Calculated properties

Formula & Space group & System & Theory & Remark & Result \\
\hline
reaction MoH(NH2)Cp2* → Mo(NH2)Cp2* + H* on Mo/N-terminated β-Mo2N(001) & - & - & RPBE//rev-vdW-DF2 & - & barrier height from the adsorbed reactant to the transition state 0.49 eV \\
gaseous LiF⁻ & - & doublet, anion of: lithium fluoride & ωB97X-D3(BJ) & - & net Hirshfeld charge on the Li atom -0.36 e; net Hirshfeld charge on the F atom -0.64 e; Hirshfeld spin population on the Li atom 0.99; Hirshfeld spin population on the F atom 0.01 \\
the aqueous equilibrium [TaO(OH)3(H2O)2] + CH3O3S⁻ + H⁺ ⇌ [Ta(CH3O3S)(OH)4(H2O)] + H2O & - & ligand, in any protonation state: methanesulfonate & PBE0-D3(BJ)/SMD//B3LYP-D4 with no outer waters and a literature proton hydration energy & not checked against measurements, and ωB97M-V/SMD's mean absolute error on binding constants is 8.1 log units & decimal logarithm of the equilibrium constant K at 25 °C 6.2 \\
H$_3$O⁺-mediated Si–O bond hydrolysis in Si(OSiH$_3$)$_2$Cl–OSiH$_3$ (SiO$_2$ cluster model) in aqueous solution & - & 3 additional explicit water molecules, 1 M etchant, associative mechanism & LC-ωPBE-D3(BJ)/SMD//B3LYP-D4 & this method missed its lab check; probably too high, as the hydronium must stay beside the bond & relative Gibbs energy of the pre-reactive complex (25 °C, separated reactants as zero) 44.2 kJ mol⁻¹; ΔG of TS1 for Si-O bond formation at 25 °C with respect to the separate reactants 81.7 kJ mol⁻¹; ΔG(INT) vs. separated reactants (adduct, 25 °C) 76.5 kJ mol⁻¹; G(TS2) − ΣG(isolated reactants) for Si–O bond breaking with 2 H transfers at 25 °C 115.3 kJ mol⁻¹; Gibbs free energy change from the separated reactants to the product complex at 25 °C 59.5 kJ mol⁻¹ \\
cubic metallic rhodium & Fm-3m & pair of substitutional aluminum (replacing rhodium) and interstitial carbon atoms, 108-site cell, d$_{pair}$ = 4.27 Å, 1 host neighbor in common, CN(C–Rh) = 6 & r²SCAN & not checked against measurements & pair binding energy (positive when binding is favorable) 0.050 eV \\
orthorhombic zirconium diphosphide & Pnma & - & rev-vdW-DF2 & - & highest phonon wavenumber, LO-TO splitting not included 393 1/cm; zero-point vibrational energy (ZPVE) 0.045 eV atom⁻¹; vibrational entropy S$_{vib}$(298 K), per mol f.u. 72.0 J/(mol K) \\
cubic molybdenum & Im-3m & sheared along [-1-11] on the (112) plane with hydrostatic pressure held at 4 GPa, remaining stresses relaxed, stress and strain referenced to the hydrostatically compressed crystal & r²SCAN & - & change in volume when sheared to 1.4% strain 0.0 %; change in volume when sheared to 3.5% strain 0.1 %; change in volume when sheared to 7% strain 0.2 %; change in volume when sheared to 10.5% strain 0.4 %; change in volume when sheared to 14% strain 0.7 %; change in volume when sheared to 17.5% strain 1.0 % \\
model SiOCH: methylated a-SiO$_2$, 2.8 Si-CH$_3$ nm⁻², 1.4 OH nm⁻² & - & reaction O-H* + RuCpEt(CO)2 → O-Ru(C5H5)(CO)2* + C2H6 (RuCpEt(CO)2 = dicarbonyl(cyclopentadienyl)(ethyl)ruthenium) at a full inhibitor layer of acetic acid (bound by AcOH + OH* → C2H3O2* + H2O; 0.7 per nm²), A = 1.45 nm² per cell & r2SCAN+rVV10 & not checked against measurements; one patch of a glass that a learned potential made; the slab may have a lower form & transition-state energy relative to the separated reactants 1.73 eV; activation barrier from the adsorbed state 2.33 eV; inhibitor-induced shift in transition-state energy (inhibited minus uninhibited surface, each at its best site) 0.90 eV; energy change of reaction from isolated reactants to adsorbed products -0.11 eV; reaction energy to the fully separated products, referenced to the separated reactants 0.15 eV \\
clean Si$_{0.5}$Ge$_{0.5}$(100) p(2x2) slab with tilted dimers & - & recoil ejection of Ge from the surface, kick along the outward normal to the Ge atom, which has 2 Ge-Ge and 1 Ge-Si bonds to the surface and is outermost, 1.22 nm² cell at 0 K, one trajectory after a recoil of 7.518 eV & r2SCAN molecular dynamics & - & Ge height change z(131.34 fs) − z(0) 3.54 angstrom; Ge height change z(171.09 fs) − z(0) 4.04 angstrom \\
Cl atom loss from gaseous AsOCl to form AsO & - & - & CCSD(T)//ωB97X-D3(BJ) & not checked against measurements & bond dissociation energy D_0 3.38 eV \\
Si-terminated ZrSi$_2$(021) surface with an adsorbed NO layer (lattice constants c < a < b) & - & in-plane cell area 0.92 nm² & rev-vdW-DF2 & the surface itself rearranges & work function for an areal density of 1.1 adsorbates per nm² 4.81 eV; mean Bader charge per adsorbate at 1.1 per nm² -2.16 e; work function for an areal density of 8.7 adsorbates per nm² 5.84 eV; mean Bader charge per adsorbate at 8.7 per nm² -2.07 e; work function for an areal density of 9.8 adsorbates per nm² 5.64 eV; mean Bader charge per adsorbate at 9.8 per nm² -1.98 e \\
columbium & - & substitutional Ge dopant & r²SCAN & the same calculation in PBEsol missed its lab check & one third of the trace of the isotropic elastic dipole tensor, Tr(P)/3 (positive if the defect expands the lattice) -4.2 eV \\
freestanding (110) film of cubic-phase CeO$_2$ (fluorite, space group Fm-3m) with a thickness of 8 cation layers & - & double-sided HF adsorption, 4 per side per 42 Å² cell & r2SCAN+rVV10 & not checked against measurements; sensitive to the arrangement of H & absolute electrostatic potential energy difference between the vacuum regions on either side of the slab 0.01 eV; ionisation energy minus that of the adsorbate-free film (taken from the bulk valence band edge, mean of both sides) 2.16 eV \\
gas-phase reaction [YBr3]2 → 2 YBr3 & - & - & CCSD(T)//PBE0-D3(BJ) & not checked against measurements & ΔH_298K of dissociation 212.5 kJ mol⁻¹ \\
reaction Ru(acac)3* + O* → Ru(acac)2* + CH3C(O)2CHC(CH3)O* on Ru(10-15) & - & acac: acetylacetonate & rev-vdW-DF2 & this method missed its lab check; the saddle is only one stage's, and another may be higher; the barrier may be far too high, as the path may not begin at the reactant's lowest pose; DFT didn't follow the whole path & E$_{act}$ vs. separately adsorbed reactants 2.12 eV \\
amorphous mixed oxide of indium, gallium and zinc in the atomic proportions 1:1:4 & - & Ga atom (neighbours O at 1.84, 1.84 and 1.87 Å; H at 1.61 Å; nearest metal Zn at 3.19 Å; 1.61 Å from the defect) at an O vacancy holding two H (charge 0; as two H on metals; the missing O was bonded to 2 Ga and 1 Zn; nearest metals Zn at 1.9 Å, Ga at 1.9 Å, Ga at 2.1 Å, Ga at 3.0 Å and Ga at 3.1 Å) & HSE06 on r2SCAN geometries & such values missed their lab check; a learned potential made the glass; includes a lasting rearrangement of the glass & ⁷¹Ga quadrupolar coupling constant C_Q -7.9 MHz; asymmetry parameter of the nuclear quadrupole interaction 0.46 \\
amorphous Ga-Zn-O with Ga:Zn = 5:1 & - & O atom (neighbours Ga at 1.96 Å (which has 4 O), Ga at 1.96 Å (5 O), Ga at 2.01 Å (5 O), Ga at 2.12 Å (4 O); 2.38 Å from the defect) at an O vacancy (charge +1; the missing O was bonded to 2 Ga and 1 Zn; nearest metals Ga at 1.6 Å, Ga at 1.7 Å, Zn at 2.2 Å, Ga at 2.9 Å and Ga at 3.2 Å) & r²SCAN & not checked against measurements; a learned potential made the glass; this form is never the stable one in HSE06 & ¹⁷O a$_{iso}$ -154 MHz; oxygen-17 principal hyperfine parameter A of smallest magnitude -132 MHz; principal ¹⁷O HFCC (middle in magnitude) -133 MHz; largest-magnitude principal value of the ¹⁷O hyperfine tensor -197 MHz \\
H-terminated Si(110) (apart from the reaction site) & - & band of the bend of SiH bonded to Ge (mixed with the bend of H bonded to two Si; one mode per cell) at the reacting site after the step SiH2Cl* → SiH* + HCl(g) (at two bonded surface atoms (Ge-SiH2Cl and Ge-H)), in-plane cell area of 1.3 nm² & PBEsol & not checked against measurements; the product may have lower forms & IR intensity per cell from the dynamic dipole normal to the surface 2.0 km/mol \\
monoclinic (P21/c) Hf0.5Zr0.5O2 with Al on 6.25% of the cation sites and compensating vacancies on 1.56% of the O sites & - & stress-free, one quasi-random Hf15Zr15Al2O63 cell & HSE06 on r2SCAN+rVV10 geometries & not checked against measurements & theoretical E$_g$ (counting any defect levels) 5.35 eV \\
gaseous SiF2Br2 & - & name: dibromodifluorosilane & binary-encounter-Bethe (BEB) theory on Hartree-Fock orbitals with an ωB97M-V threshold & not checked against measurements & maximum total ionisation cross section by electron impact 10.9 Å²; electron energy at the ionization cross section maximum 78 eV \\
O_i in a-In-Zn-O (In:Zn = 1:2) & - & at a site where it rests at charge 0 as a peroxide ion, with O bonded to Zn at 1.99 Å, In at 2.13 Å, Zn at 2.45 Å, and O bonded to Zn at 2.08 Å, In at 2.30 Å, In at 2.31 Å & HSE06 & a learned potential made the glass; not checked against measurements, and a related check on crystals missed; one site in one model; includes a lasting rearrangement of the glass & (0/−2) thermodynamic transition level above the valence band edge 1.24 eV \\
gas-phase dissociative electron attachment e⁻ + RuCpCl(CO)2 → RuCp(CO)2 + Cl⁻ & - & - & PBE0-D3(BJ)//ωB97X-D3(BJ) & not checked against measurements & thermochemical threshold at 0 K -0.23 eV \\
zinc blende carborundum & - & O-for-C substitution, minimum-energy configuration at every charge state & HSE06 & not checked against measurements & relaxation volume in charge state 0 0.5 Å3; slope of the defect formation energy versus biaxial strain in the (001) plane (tensile positive) for charge state 0 -9 meV/%; dE_f/dε for uniaxial stress ∥ [110] (ε > 0 in tension, q = 0, min. over orientations) -42 meV/%; strain derivative of the defect formation energy for uniaxial stress along [110] (tensile strain positive), charge state 0, maximum over defect orientations 33 meV/% \\
free pair of neutral potassium and iodine atoms & - & pair energy minus the sum of the isolated-atom energies, lowest state found & scalar-relativistic MP2 & not checked against measurements & two-body interaction energy at 2.6 Å separation -2.925 eV \\
sinoite (disilicon dinitride oxide) & - & Fe-for-Si substitution, charge -1, spin 5/2, about C1 symmetry, nucleus: Fe with 1 O at 1.82 Å and 3 N at 1.89 to 1.91 Å, part of the defect and with the most spin & PBEsol on HSE06 geometries & transition-metal guests' couplings missed their lab check; the orbital term is left out, and may be large & isotropic ⁵⁷Fe hyperfine coupling constant A$_{iso}$ -12.6 MHz; ⁵⁷Fe dipolar hyperfine parameter A$_{dip}$ (A∥ = A$_{iso}$ + 2A_dip) -0.19 MHz \\
rhombohedral aluminium oxide & R-3c & corundum lattice, stretched along [0001] with full lateral and shear relaxation & r²SCAN & - & elastic modulus E in the small-strain limit 465 GPa \\
H interstitial in amorphous In-Ga-Zn-O (In:Ga:Zn = 1:2:1) & - & charge: -1, H–Zn bond: 1.63 Å, H–Ga bond: 1.80 Å, nearest O to H: 2.49 Å & r²SCAN & a learned potential made the glass; this method's wavenumbers just missed their lab check & highest harmonic vibrational frequency of H 1649 1/cm; net atomic charge of H from Bader analysis -0.45 e \\
the reaction Al(N(CH3)2)(EtCp)* → Al(N(CH3)2)* + (EtCp)* on Al/Ir-terminated IrAl(110) & - & - & rev-vdW-DF2 & this method puts whole depositions too far uphill & reaction energy with each species adsorbed separately -0.07 eV \\
uncovered (111) face of CoSi$_2$ with a terminal silicon–cobalt–silicon trilayer & - & surface Co atom (bonded to 7 Si, and to Al of the adsorbate; 0.5 Å below the adsorbate-free surface's top heavy atom) beside reacted AlH3(NMe3) (split into C3H11AlN (on Co and Si) and H (on Co)), at a coverage of 0.91/nm² & r2SCAN ΔSCF on r2SCAN+rVV10 geometries & its lab check passed, but had no case like this; other products may be lower & Co 2p3/2 chemical shift referenced to the substrate's own Co 2p3/2 line 0.11 eV; Co 2p3/2 core-level shift excluding final-state screening, relative to the same line of the substrate 0.18 eV; final-state component of the Co 2p3/2 CLS (referenced to the substrate line) -0.07 eV \\
CHNH$_2$(a) → CNH$_2$(a) + H(a) on the Al-terminated (001) face of θ-CuAl$_2$ & - & - & rev-vdW-DF2 & this method missed its lab check & barrier height from the adsorbed reactant to the transition state 1.71 eV \\
free pair of neutral technetium and indium atoms & - & lowest unrestricted SCF solution located & scalar-relativistic CCSD(T) & unlike r2SCAN's & net number of unpaired electrons at 1.5 Å 0.00 \\
rhombohedral Al$_5$Mo & R-3c & Mo antisite on the Al site, Al 18e site & RPBE + dilute-defect thermodynamics & not checked against measurements & effective defect formation energy in the stoichiometric compound at low temperature 2.14 eV \\